- KSb(PO4)2 (space group R-3): DD-r2SCANH with spin-orbit coupling theoretical bandgap 7.66 eV